Simulation summary

When gaseous CoCp(chd)⁻ (doublet, anion of: (1,3-cyclohexadiene)(cyclopentadienyl)cobalt) is calculated with r2SCAN-D4//ωB97X-D3(BJ), the electronic energy of the quartet relative to the doublet is 0.62 eV.
When gaseous Fe(C6H6)(C4H6)⁻ (doublet, anion of: (benzene)(butadiene)iron) is calculated with PBE0-D3(BJ)//ωB97X-D3(BJ) (remark: the ion is at best metastable), the electronic energy of the quartet relative to the doublet is 0.16 eV.